Relaxed structures from a DFT study of these cases:
- tricarbonyl(trimethylenemethane)ruthenium adsorbed on a full inhibitor layer of (dimethylamino)trimethylsilane (bound by SiMe3(NMe2) + H* → SiC3H9* + C2H7N; 2.8 per nm²) on hydroxylated wurtzite ZnO(0001), with 5.6 bridging OH per nm²
- the reaction Ru(tmm)(CO)3 → RuC7H6O3* (in which the surface's O-H bond parts; Ru(tmm)(CO)3 = tricarbonyl(trimethylenemethane)ruthenium) at a full inhibitor layer of (dimethylamino)trimethylsilane (bound by SiMe3(NMe2) + H* → SiC3H9* + C2H7N; 2.8 per nm²) on hydroxylated wurtzite ZnO(0001), with 5.6 bridging OH per nm²
- the reaction Ru(tmm)(CO)3 → Ru(tmm)(CO)2* + CO (Ru(tmm)(CO)3 = tricarbonyl(trimethylenemethane)ruthenium) at a full inhibitor layer of (dimethylamino)trimethylsilane (bound by SiMe3(NMe2) + H* → SiC3H9* + C2H7N; 2.8 per nm²) on hydroxylated wurtzite ZnO(0001), with 5.6 bridging OH per nm²
- tricarbonyl(trimethylenemethane)ruthenium adsorbed on a full inhibitor layer of (dimethylamino)trimethylsilane (bound by SiMe3(NMe2) + H* → SiC3H9* + C2H7N; 2.8 per nm²), less one molecule per cell, on hydroxylated wurtzite ZnO(0001), with 5.6 bridging OH per nm²
- the reaction Ru(tmm)(CO)3 → RuC7H6O3* (in which the surface's O-H bond parts; Ru(tmm)(CO)3 = tricarbonyl(trimethylenemethane)ruthenium) at a full inhibitor layer of (dimethylamino)trimethylsilane (bound by SiMe3(NMe2) + H* → SiC3H9* + C2H7N; 2.8 per nm²), less one molecule per cell, on hydroxylated wurtzite ZnO(0001), with 5.6 bridging OH per nm²
- the reaction Ru(tmm)(CO)3 → Ru(tmm)(CO)2* + CO (Ru(tmm)(CO)3 = tricarbonyl(trimethylenemethane)ruthenium) at a full inhibitor layer of (dimethylamino)trimethylsilane (bound by SiMe3(NMe2) + H* → SiC3H9* + C2H7N; 2.8 per nm²), less one molecule per cell, on hydroxylated wurtzite ZnO(0001), with 5.6 bridging OH per nm²

They can include metastable forms and reference structures, such as a clean host or a free molecule. Learned potentials proposed many of the starting structures, and made any amorphous part.

A slab (C9H40O72Si3Zn64), relaxed in r2SCAN+rVV10 with the first 72 atoms held:
188
Lattice="12.9027 0 0 -6.4513 11.174 0 0 0 27.5" pbc="T T F"
H -0.041 1.796 6
H 6.411 1.796 6
H -1.653 4.59 6
H 4.798 4.59 6
H -3.266 7.383 6
H 3.185 7.383 6
H -4.879 10.177 6
H 1.572 10.177 6
O -0.044 1.796 6.964
O 3.194 1.811 6.997
O 6.407 1.796 6.964
O 9.645 1.811 6.997
O -1.657 4.589 6.964
O 1.581 4.605 6.997
O 4.794 4.589 6.964
O 8.033 4.605 6.997
O -3.27 7.383 6.964
O -0.032 7.398 6.997
O 3.182 7.383 6.964
O 6.42 7.398 6.997
O -4.883 10.176 6.964
O -1.644 10.192 6.997
O 1.569 10.176 6.964
O 4.807 10.192 6.997
Zn 4.696 0.817 7.592
Zn 11.148 0.817 7.592
Zn 1.662 0.919 7.625
Zn 8.113 0.919 7.625
Zn 3.084 3.61 7.592
Zn 9.535 3.61 7.592
Zn 0.049 3.712 7.625
Zn 6.5 3.712 7.625
Zn 1.471 6.404 7.592
Zn 7.922 6.404 7.592
Zn -1.564 6.506 7.625
Zn 4.887 6.506 7.625
Zn -0.142 9.197 7.592
Zn 6.309 9.197 7.592
Zn -3.177 9.299 7.625
Zn 3.275 9.299 7.625
O 1.54 0.836 9.559
O 7.991 0.836 9.559
O 4.808 0.884 9.586
O 11.26 0.884 9.586
O -0.073 3.629 9.559
O 6.379 3.629 9.559
O 3.196 3.677 9.586
O 9.647 3.677 9.586
O -1.686 6.423 9.559
O 4.766 6.423 9.559
O 1.583 6.471 9.586
O 8.034 6.471 9.586
O -3.298 9.216 9.559
O 3.153 9.216 9.559
O -0.03 9.264 9.586
O 6.421 9.264 9.586
Zn 3.163 1.796 10.166
Zn 9.615 1.796 10.166
Zn 1.551 4.59 10.166
Zn 8.002 4.59 10.166
Zn -0.062 7.383 10.166
Zn 6.389 7.383 10.166
Zn -1.675 10.177 10.166
Zn 4.776 10.177 10.166
Zn -0.034 1.787 10.272
Zn 6.417 1.787 10.272
Zn -1.647 4.58 10.272
Zn 4.804 4.58 10.272
Zn -3.26 7.374 10.272
Zn 3.191 7.374 10.272
Zn -4.873 10.168 10.272
Zn 1.578 10.168 10.272
O 3.133 1.784 12.122
O 9.588 1.787 12.148
O 1.51 4.551 12.134
O 7.958 4.559 12.128
O -0.085 7.372 12.109
O 6.363 7.352 12.122
O -1.74 10.141 12.137
O -0.037 1.823 12.23
O 6.436 1.787 12.221
O -1.649 4.571 12.233
O 4.834 4.57 12.197
O -3.24 7.405 12.236
O 3.177 7.426 12.204
O 4.766 10.126 12.163
O 1.607 10.189 12.229
O -4.881 10.183 12.272
Zn 11.221 0.847 12.696
Zn 4.771 0.86 12.683
Zn 3.174 3.666 12.721
Zn 1.548 6.438 12.674
Zn 7.999 6.427 12.694
Zn -0.066 9.253 12.669
Zn 9.578 3.665 12.773
Zn 4.759 6.425 12.837
Zn 6.382 9.189 12.779
Zn 1.566 0.901 12.902
Zn 8.023 0.86 12.948
Zn -1.629 6.431 12.868
Zn 6.406 3.637 12.968
Zn -0.049 3.665 12.976
Zn -3.285 9.238 12.96
Zn 3.176 9.243 12.98
O 4.72 0.824 14.609
O 11.224 0.807 14.638
O 3.202 3.697 14.639
O 1.515 6.44 14.593
O 8.034 6.495 14.619
O -0.11 9.252 14.591
O 9.508 3.706 14.717
O -1.549 6.437 14.841
O 4.676 6.448 14.759
O 6.42 9.077 14.763
O 8.062 0.853 14.939
O 1.581 0.966 14.903
O 6.411 3.58 14.923
O -0.034 3.692 14.997
O 3.191 9.25 15.008
O -3.318 9.231 15.081
Zn 3.27 1.901 15.312
Zn 9.694 1.855 15.277
Zn 1.665 4.644 15.32
Zn 6.358 7.189 15.31
Zn 0.036 7.451 15.29
Zn -1.611 10.216 15.336
Zn 4.883 10.168 15.343
Zn -3.253 7.238 15.377
Zn -5.029 10.241 15.403
Zn 6.265 1.696 15.52
Zn 7.957 4.714 15.522
Zn 3.041 7.285 15.496
Zn -0.205 1.753 15.559
Zn -1.81 4.525 15.582
Zn 1.405 10.096 15.584
Zn 4.748 4.58 15.693
O 3.003 5.49 16.677
O 9.622 5.621 16.7
O 6.419 5.659 16.719
O -0.221 11.03 16.662
O 6.335 10.963 16.679
O 4.507 2.573 16.814
O 11.033 2.571 16.768
O 1.22 8.239 16.78
H 2.892 5.417 17.628
H 6.31 10.85 17.634
H -0.303 10.936 17.614
H 9.566 5.64 17.659
H 6.512 5.782 17.668
H 8.825 0.599 17.78
H 2.321 0.638 17.887
H 0.622 5.38 17.863
H -2.616 10.904 17.9
H 3.9 10.892 17.912
H -0.898 6.267 17.98
C 9.762 0.532 18.348
Si 10.677 2.176 18.314
Si 1.004 7.818 18.341
C 3.283 0.529 18.404
Si 4.216 2.165 18.363
C 0.103 6.166 18.419
H 8.668 3.644 18.478
H 2.184 3.57 18.689
H 3.401 7.175 18.698
H -1.065 9.139 18.808
H 0.092 1.437 18.931
H 6.578 1.457 18.852
C 9.538 3.438 19.109
C 3.121 3.417 19.234
C 2.65 7.756 19.239
C 5.814 2.067 19.341
H 3.623 4.384 19.338
H 10.065 4.379 19.293
H 3.043 8.771 19.347
C -0.08 9.036 19.274
H 0.382 10.026 19.34
H 3.068 0.194 19.424
H 9.498 0.241 19.369
C -0.67 2.097 19.354
H -0.224 3.093 19.427
H -0.024 5.817 19.448
H 6.236 3.07 19.454
H 9.168 3.076 20.072
H 2.858 3.077 20.24
H 2.551 7.333 20.243
H 5.654 1.664 20.345
H -0.242 8.693 20.301
H -0.881 1.758 20.371

A slab (C16H46O75RuSi3Zn64), relaxed in r2SCAN+rVV10 with the first 72 atoms held:
205
Lattice="12.9027 0 0 -6.4513 11.174 0 0 0 30" pbc="T T F"
H -0.041 1.796 6
H 6.411 1.796 6
H -1.653 4.59 6
H 4.798 4.59 6
H -3.266 7.383 6
H 3.185 7.383 6
H -4.879 10.177 6
H 1.572 10.177 6
O -0.044 1.796 6.964
O 3.194 1.811 6.997
O 6.407 1.796 6.964
O 9.645 1.811 6.997
O -1.657 4.589 6.964
O 1.581 4.605 6.997
O 4.794 4.589 6.964
O 8.033 4.605 6.997
O -3.27 7.383 6.964
O -0.032 7.398 6.997
O 3.182 7.383 6.964
O 6.42 7.398 6.997
O -4.883 10.176 6.964
O -1.644 10.192 6.997
O 1.569 10.176 6.964
O 4.807 10.192 6.997
Zn 4.696 0.817 7.592
Zn 11.148 0.817 7.592
Zn 1.662 0.919 7.625
Zn 8.113 0.919 7.625
Zn 3.084 3.61 7.592
Zn 9.535 3.61 7.592
Zn 0.049 3.712 7.625
Zn 6.5 3.712 7.625
Zn 1.471 6.404 7.592
Zn 7.922 6.404 7.592
Zn -1.564 6.506 7.625
Zn 4.887 6.506 7.625
Zn -0.142 9.197 7.592
Zn 6.309 9.197 7.592
Zn -3.177 9.299 7.625
Zn 3.275 9.299 7.625
O 1.54 0.836 9.559
O 7.991 0.836 9.559
O 4.808 0.884 9.586
O 11.26 0.884 9.586
O -0.073 3.629 9.559
O 6.379 3.629 9.559
O 3.196 3.677 9.586
O 9.647 3.677 9.586
O -1.686 6.423 9.559
O 4.766 6.423 9.559
O 1.583 6.471 9.586
O 8.034 6.471 9.586
O -3.298 9.216 9.559
O 3.153 9.216 9.559
O -0.03 9.264 9.586
O 6.421 9.264 9.586
Zn 3.163 1.796 10.166
Zn 9.615 1.796 10.166
Zn 1.551 4.59 10.166
Zn 8.002 4.59 10.166
Zn -0.062 7.383 10.166
Zn 6.389 7.383 10.166
Zn -1.675 10.177 10.166
Zn 4.776 10.177 10.166
Zn -0.034 1.787 10.272
Zn 6.417 1.787 10.272
Zn -1.647 4.58 10.272
Zn 4.804 4.58 10.272
Zn -3.26 7.374 10.272
Zn 3.191 7.374 10.272
Zn -4.873 10.168 10.272
Zn 1.578 10.168 10.272
O 3.128 1.774 12.117
O 9.597 1.753 12.133
O 1.494 4.574 12.13
O 7.968 4.562 12.144
O 6.355 7.344 12.129
O -0.077 7.371 12.116
O -1.746 10.145 12.139
O 4.744 10.123 12.135
O -0.047 1.818 12.231
O 6.431 1.81 12.232
O -1.627 4.584 12.223
O 4.831 4.573 12.211
O 3.203 7.412 12.207
O 1.585 10.192 12.219
O -3.244 7.396 12.253
O -4.875 10.183 12.256
Zn 11.226 0.818 12.73
Zn 4.77 0.861 12.684
Zn 9.616 3.634 12.688
Zn 3.149 3.665 12.665
Zn 7.987 6.439 12.704
Zn 1.565 6.456 12.711
Zn 6.364 9.211 12.737
Zn -0.073 9.251 12.679
Zn 1.554 0.893 12.899
Zn 8.022 0.858 12.942
Zn -1.617 6.434 12.886
Zn 4.761 6.427 12.897
Zn -0.043 3.655 12.979
Zn 6.404 3.651 12.973
Zn -3.291 9.242 12.963
Zn 3.162 9.243 12.974
O 4.724 0.85 14.615
O 9.615 3.619 14.62
O 3.11 3.67 14.578
O 1.581 6.49 14.629
O -0.14 9.255 14.6
O 11.235 0.732 14.663
O 7.995 6.466 14.661
O 6.411 9.133 14.685
O 4.751 6.376 14.846
O 8.043 0.888 14.924
O 1.57 0.951 14.892
O -1.548 6.43 14.873
O 3.124 9.268 14.946
O -0.026 3.67 14.998
O 6.433 3.664 14.99
O -3.328 9.22 15.089
Zn 9.724 1.789 15.284
Zn 3.232 1.888 15.288
Zn 8.1 4.617 15.327
Zn 1.629 4.682 15.324
Zn 6.37 7.296 15.299
Zn 0.061 7.457 15.305
Zn -1.624 10.232 15.341
Zn -3.261 7.222 15.363
Zn -5.049 10.233 15.415
Zn 6.273 1.716 15.529
Zn 4.847 10.085 15.46
Zn -0.215 1.709 15.584
Zn -1.778 4.48 15.573
Zn 4.612 4.506 15.574
Zn 1.394 10.101 15.574
Zn 3.108 7.344 15.661
O 9.527 5.461 16.619
O 4.489 2.689 16.739
O 2.986 5.46 16.682
O 6.368 10.948 16.694
O -0.211 11.077 16.651
O 11.036 2.525 16.773
O 1.18 8.249 16.82
O 4.495 8.436 17.2
O 6.439 7.283 17.365
H 2.892 5.333 17.629
H 9.439 5.405 17.574
H 6.322 10.73 17.631
H -0.255 10.985 17.606
H 8.8 0.601 17.738
H -1.136 6.352 17.747
C 5.452 7.971 17.842
H -2.489 11.052 17.765
H 0.371 5.431 17.851
H 2.41 0.695 17.973
H 3.815 10.809 17.969
H -3.883 7.563 18.149
C 9.711 0.501 18.344
Si 10.695 2.101 18.323
Si 4.224 2.315 18.311
C -0.205 6.239 18.317
C 3.431 0.619 18.368
Si 0.796 7.838 18.354
H -4.803 9.748 18.427
H 2.049 3.487 18.542
H 8.716 3.608 18.593
H -1.152 9.409 18.666
H 0.12 1.345 18.848
H 6.605 1.755 18.826
H 3.007 6.897 19.024
C 2.967 3.434 19.136
H 6.216 3.421 19.246
C 9.635 3.409 19.152
C -3.61 7.51 19.205
C -0.239 9.155 19.21
C -0.644 1.951 19.341
C 5.833 2.396 19.26
H 10.2 4.342 19.251
H 3.335 4.445 19.318
H -0.475 5.906 19.324
H -2.581 7.863 19.302
H 0.349 10.069 19.348
H 3.351 0.225 19.384
H 9.393 0.257 19.363
C 2.296 7.615 19.432
C -5.135 9.505 19.43
H -0.21 2.94 19.514
H -3.637 6.467 19.531
H 2.827 8.566 19.51
Ru 6.267 7.902 19.657
C -4.507 8.373 20.046
H -5.389 10.367 20.038
H 2.692 3.027 20.114
H 9.342 3.096 20.158
H -0.533 8.823 20.21
H -0.85 1.505 20.318
H 5.709 2.112 20.308
C 5.332 6.403 20.357
H 2.021 7.292 20.44
C 5.244 9.078 20.589
O 4.815 5.555 20.935
O 4.616 9.857 21.165
C 8.009 7.932 21.305
H 8.402 6.998 21.685
H 7.57 8.606 22.029

A slab (C9H40O72Si3Zn64), relaxed in r2SCAN+rVV10 with the first 72 atoms held:
188
Lattice="12.9027 0 0 -6.4513 11.174 0 0 0 27.5" pbc="T T F"
H -0.041 1.796 6
H 6.411 1.796 6
H -1.653 4.59 6
H 4.798 4.59 6
H -3.266 7.383 6
H 3.185 7.383 6
H -4.879 10.177 6
H 1.572 10.177 6
O -0.044 1.796 6.964
O 3.194 1.811 6.997
O 6.407 1.796 6.964
O 9.645 1.811 6.997
O -1.657 4.589 6.964
O 1.581 4.605 6.997
O 4.794 4.589 6.964
O 8.033 4.605 6.997
O -3.27 7.383 6.964
O -0.032 7.398 6.997
O 3.182 7.383 6.964
O 6.42 7.398 6.997
O -4.883 10.176 6.964
O -1.644 10.192 6.997
O 1.569 10.176 6.964
O 4.807 10.192 6.997
Zn 4.696 0.817 7.592
Zn 11.148 0.817 7.592
Zn 1.662 0.919 7.625
Zn 8.113 0.919 7.625
Zn 3.084 3.61 7.592
Zn 9.535 3.61 7.592
Zn 0.049 3.712 7.625
Zn 6.5 3.712 7.625
Zn 1.471 6.404 7.592
Zn 7.922 6.404 7.592
Zn -1.564 6.506 7.625
Zn 4.887 6.506 7.625
Zn -0.142 9.197 7.592
Zn 6.309 9.197 7.592
Zn -3.177 9.299 7.625
Zn 3.275 9.299 7.625
O 1.54 0.836 9.559
O 7.991 0.836 9.559
O 4.808 0.884 9.586
O 11.26 0.884 9.586
O -0.073 3.629 9.559
O 6.379 3.629 9.559
O 3.196 3.677 9.586
O 9.647 3.677 9.586
O -1.686 6.423 9.559
O 4.766 6.423 9.559
O 1.583 6.471 9.586
O 8.034 6.471 9.586
O -3.298 9.216 9.559
O 3.153 9.216 9.559
O -0.03 9.264 9.586
O 6.421 9.264 9.586
Zn 3.163 1.796 10.166
Zn 9.615 1.796 10.166
Zn 1.551 4.59 10.166
Zn 8.002 4.59 10.166
Zn -0.062 7.383 10.166
Zn 6.389 7.383 10.166
Zn -1.675 10.177 10.166
Zn 4.776 10.177 10.166
Zn -0.034 1.787 10.272
Zn 6.417 1.787 10.272
Zn -1.647 4.58 10.272
Zn 4.804 4.58 10.272
Zn -3.26 7.374 10.272
Zn 3.191 7.374 10.272
Zn -4.873 10.168 10.272
Zn 1.578 10.168 10.272
O 3.134 1.742 12.121
O 9.562 1.801 12.133
O 1.526 4.539 12.126
O 7.936 4.579 12.127
O -0.094 7.33 12.128
O 6.325 7.378 12.109
O -1.724 10.118 12.132
O 4.704 10.175 12.127
O -0.003 1.765 12.234
O 6.417 1.838 12.231
O -1.613 4.562 12.241
O 4.818 4.624 12.232
O -3.227 7.367 12.241
O 3.189 7.423 12.23
O -4.841 10.15 12.224
O 1.575 10.212 12.234
Zn 4.785 0.832 12.675
Zn 11.2 0.875 12.696
Zn 3.182 3.625 12.667
Zn 9.578 3.681 12.697
Zn 1.559 6.425 12.679
Zn 7.965 6.466 12.671
Zn -0.067 9.219 12.676
Zn 6.361 9.256 12.672
Zn 1.592 0.812 12.946
Zn 8 0.889 12.95
Zn -0.015 3.61 12.926
Zn -1.641 6.412 12.938
Zn 4.781 6.478 12.948
Zn 6.392 3.676 12.984
Zn -3.277 9.212 12.981
Zn 3.158 9.263 12.964
O 4.794 0.773 14.598
O 11.151 0.947 14.631
O 3.19 3.566 14.59
O 9.522 3.781 14.63
O 1.549 6.361 14.604
O 7.898 6.542 14.581
O -0.072 9.156 14.602
O 6.288 9.313 14.575
O 1.643 0.782 14.942
O 8.005 0.949 14.947
O 4.759 6.522 14.936
O 0.035 3.561 14.959
O 6.38 3.711 15.01
O -1.598 6.347 14.977
O -3.254 9.168 15.017
O 3.134 9.302 14.987
Zn 3.282 1.769 15.305
Zn 9.635 1.952 15.314
Zn 1.685 4.561 15.308
Zn 0.05 7.366 15.316
Zn -1.586 10.15 15.321
Zn 4.794 10.285 15.319
Zn 8.002 4.76 15.389
Zn -3.363 7.225 15.438
Zn 6.386 7.513 15.374
Zn -0.108 1.634 15.483
Zn -1.708 4.408 15.452
Zn 4.633 4.554 15.524
Zn 1.393 10.137 15.533
Zn 6.228 1.726 15.575
Zn 3.004 7.319 15.556
Zn -5.081 10.026 15.631
O 3.052 5.308 16.664
O -0.175 10.911 16.663
O 6.138 11.127 16.666
O 4.567 2.418 16.796
O 10.8 2.875 16.795
O 8.942 5.856 16.831
O 1.356 8.045 16.778
O 7.318 8.446 16.861
H 7.894 7.855 17.361
H 9.472 5.446 17.52
H 3.004 5.088 17.598
H -0.21 10.713 17.602
H 6.13 10.963 17.612
H 2.339 0.467 17.848
H 8.692 0.876 17.808
H -2.601 10.728 17.824
H 0.64 5.228 17.899
H 3.768 11.162 17.872
H -0.838 6.193 17.995
C 3.309 0.349 18.347
Si 4.244 1.982 18.338
Si 10.574 2.42 18.348
Si 1.134 7.65 18.349
C 9.641 0.785 18.351
C 0.155 6.045 18.441
H 2.193 3.379 18.631
H 0.023 1.64 18.712
H 3.504 6.916 18.702
H 8.578 3.856 18.8
H -0.875 9.071 18.817
H 6.576 1.25 18.903
C 3.12 3.223 19.19
C 2.78 7.537 19.234
C -0.699 2.254 19.256
C 9.534 3.662 19.292
H 3.614 4.189 19.335
H 3.217 8.537 19.319
C 0.113 8.932 19.266
H 0.623 9.899 19.307
H 9.4 0.459 19.367
C 5.816 1.893 19.351
H 6.253 2.892 19.441
H -0.246 3.239 19.397
H 10.056 4.617 19.415
H -3.347 11.168 19.361
H -0.001 5.715 19.472
H -0.835 1.813 20.248
H 2.832 2.862 20.181
H 2.673 7.141 20.247
H 9.313 3.292 20.298
H -0.049 8.616 20.3
H 5.623 1.529 20.363

A slab (C16H46O75RuSi3Zn64), relaxed in r2SCAN+rVV10 with the first 72 atoms held:
205
Lattice="12.9027 0 0 -6.4513 11.174 0 0 0 30" pbc="T T F"
H -0.041 1.796 6
H 6.411 1.796 6
H -1.653 4.59 6
H 4.798 4.59 6
H -3.266 7.383 6
H 3.185 7.383 6
H -4.879 10.177 6
H 1.572 10.177 6
O -0.044 1.796 6.964
O 3.194 1.811 6.997
O 6.407 1.796 6.964
O 9.645 1.811 6.997
O -1.657 4.589 6.964
O 1.581 4.605 6.997
O 4.794 4.589 6.964
O 8.033 4.605 6.997
O -3.27 7.383 6.964
O -0.032 7.398 6.997
O 3.182 7.383 6.964
O 6.42 7.398 6.997
O -4.883 10.176 6.964
O -1.644 10.192 6.997
O 1.569 10.176 6.964
O 4.807 10.192 6.997
Zn 4.696 0.817 7.592
Zn 11.148 0.817 7.592
Zn 1.662 0.919 7.625
Zn 8.113 0.919 7.625
Zn 3.084 3.61 7.592
Zn 9.535 3.61 7.592
Zn 0.049 3.712 7.625
Zn 6.5 3.712 7.625
Zn 1.471 6.404 7.592
Zn 7.922 6.404 7.592
Zn -1.564 6.506 7.625
Zn 4.887 6.506 7.625
Zn -0.142 9.197 7.592
Zn 6.309 9.197 7.592
Zn -3.177 9.299 7.625
Zn 3.275 9.299 7.625
O 1.54 0.836 9.559
O 7.991 0.836 9.559
O 4.808 0.884 9.586
O 11.26 0.884 9.586
O -0.073 3.629 9.559
O 6.379 3.629 9.559
O 3.196 3.677 9.586
O 9.647 3.677 9.586
O -1.686 6.423 9.559
O 4.766 6.423 9.559
O 1.583 6.471 9.586
O 8.034 6.471 9.586
O -3.298 9.216 9.559
O 3.153 9.216 9.559
O -0.03 9.264 9.586
O 6.421 9.264 9.586
Zn 3.163 1.796 10.166
Zn 9.615 1.796 10.166
Zn 1.551 4.59 10.166
Zn 8.002 4.59 10.166
Zn -0.062 7.383 10.166
Zn 6.389 7.383 10.166
Zn -1.675 10.177 10.166
Zn 4.776 10.177 10.166
Zn -0.034 1.787 10.272
Zn 6.417 1.787 10.272
Zn -1.647 4.58 10.272
Zn 4.804 4.58 10.272
Zn -3.26 7.374 10.272
Zn 3.191 7.374 10.272
Zn -4.873 10.168 10.272
Zn 1.578 10.168 10.272
O 9.584 1.745 12.127
O 3.129 1.774 12.116
O 1.497 4.548 12.13
O 7.959 4.559 12.137
O -0.085 7.344 12.123
O 6.368 7.335 12.133
O -1.715 10.144 12.126
O 4.738 10.121 12.143
O -0.056 1.824 12.229
O 6.434 1.824 12.224
O -1.634 4.589 12.224
O 4.825 4.608 12.225
O -3.232 7.409 12.241
O 3.216 7.396 12.224
O -4.895 10.202 12.238
O 1.582 10.187 12.229
Zn 11.217 0.827 12.711
Zn 4.779 0.862 12.66
Zn 9.606 3.633 12.671
Zn 3.163 3.663 12.675
Zn 1.566 6.433 12.688
Zn 8.01 6.435 12.709
Zn -0.068 9.222 12.687
Zn 6.37 9.2 12.725
Zn 1.548 0.903 12.897
Zn 8.009 0.863 12.944
Zn -1.637 6.429 12.92
Zn -3.294 9.271 12.912
Zn -0.059 3.659 12.982
Zn 6.393 3.66 12.972
Zn 4.792 6.45 12.97
Zn 3.158 9.232 12.967
O 4.755 0.824 14.579
O 3.155 3.639 14.594
O 9.597 3.592 14.591
O 1.566 6.405 14.608
O 8.096 6.433 14.647
O -0.113 9.173 14.616
O 11.216 0.765 14.651
O 6.397 9.126 14.671
O 8.014 0.888 14.932
O 1.544 0.973 14.889
O -1.605 6.403 14.925
O -3.339 9.336 14.949
O -0.058 3.669 15.005
O 6.392 3.667 14.988
O 4.815 6.458 14.951
O 3.128 9.246 14.967
Zn 3.249 1.834 15.28
Zn 9.692 1.791 15.301
Zn 1.634 4.602 15.327
Zn 8.08 4.576 15.338
Zn 0.054 7.372 15.331
Zn -1.597 10.212 15.296
Zn 6.499 7.318 15.402
Zn -3.261 7.362 15.379
Zn 4.848 10.12 15.363
Zn -5.068 10.243 15.404
Zn 1.394 10.1 15.541
Zn -0.23 1.728 15.568
Zn 6.233 1.708 15.569
Zn -1.849 4.469 15.591
Zn 4.634 4.513 15.588
Zn 3.032 7.288 15.628
O -0.188 10.968 16.646
O 3.022 5.362 16.679
O 6.321 10.911 16.677
O 4.51 2.451 16.764
O 10.978 2.55 16.797
O 9.35 5.216 16.784
O 1.257 8.023 16.846
H 8.017 6.61 17.145
O 7.517 7.447 17.15
C -2.985 7.895 17.453
O 4.097 8.56 17.507
H 9.349 4.762 17.632
H 2.959 5.231 17.629
H -1.09 6.162 17.639
H 6.342 10.653 17.605
H -2.737 10.781 17.648
H -0.222 10.852 17.6
H 2.209 0.537 17.698
H 3.801 10.886 17.832
H 8.758 0.652 17.876
H 0.359 5.216 17.982
O 6.006 4.473 18.128
C 4.968 8.095 18.125
C 3.172 0.381 18.2
Si 4.161 1.981 18.293
C -0.236 6.073 18.32
C 9.732 0.51 18.364
Si 10.701 2.115 18.357
Si 0.855 7.613 18.379
C 6.061 5.556 18.533
O -2.926 8.167 18.546
H 2.158 3.43 18.595
H 6.597 1.611 18.724
H 0.145 1.346 18.79
H -0.891 9.415 18.757
H 8.633 3.45 18.921
Ru 6.374 7.322 19.03
C 3.055 3.21 19.18
H 3.02 6.523 19.178
H -3.495 11.156 19.195
C 5.698 1.699 19.34
C -0.591 1.971 19.3
C 9.648 3.341 19.319
H -0.635 5.821 19.308
C -0.002 9.035 19.258
H 9.532 0.151 19.378
H -0.146 2.961 19.427
H 3.573 4.147 19.4
H 10.106 4.331 19.406
H 0.715 9.857 19.361
C 2.26 7.21 19.551
H 5.616 0.789 19.941
H 2.782 8.119 19.856
H -4.752 9.405 19.885
H 5.864 2.534 20.024
H 2.718 2.795 20.135
C 7.16 9.094 20.19
H -0.75 1.557 20.3
H 9.533 2.964 20.341
H -3.954 7.074 20.347
H -0.303 8.744 20.269
H 6.44 9.887 20.362
H 1.831 6.764 20.454
C 7.93 6.826 20.609
C 7.014 7.875 20.924
H 7.778 5.858 21.072
C 5.654 7.442 21.086
H 4.889 8.194 21.24
H 5.465 6.484 21.554
